Computed values

## trigonal Ca$_{2}$Al$_{2}$Se$_{5}$ (P-3m1), +1.5% biaxial strain parallel to (0001)
r²SCAN+D3(BJ) results
remark: without LO-TO splitting
highest Γ-point phonon frequency: 469 cm^-1

## β-beryllium nitride, +2.4% biaxial strain parallel to (0001)
PET-OMAD-S (machine-learned potential) results
remark: without LO-TO splitting
highest Γ-point phonon frequency: 1106 cm^-1

## rhombohedral calcium thioaluminate (CaAl$_{2}$S$_{4}$) (R-3m)
vdW-DF3-opt2 results
remark: without LO-TO splitting
highest Γ-point phonon frequency: 575 cm^-1

## orthorhombic Zr$_{2}$Ta$_{2}$SiGe (Imma), +2% biaxial strain parallel to (001)
PET-OMAD-S (machine-learned potential) results
remark: without LO-TO splitting
highest Γ-point phonon frequency: 337 cm^-1

## rhombohedral Cu$_{5}$Ge (R32)
LDA results
remark: without LO-TO splitting
highest Γ-point phonon frequency: 285 cm^-1

## trigonal ScAlPAs (P3m1)
PBEsol results
remark: without LO-TO splitting
highest Γ-point phonon frequency: 409 cm^-1

## rhombohedral Ca$_{4}$N$_{2}$ClI (R-3m)
PBEsol results
remark: without LO-TO splitting
highest Γ-point phonon frequency: 484 cm^-1

## rhombohedral In$_{2}$BiTe (R-3m)
HSE06 results
remark: without LO-TO splitting
highest Γ-point phonon frequency: 113 cm^-1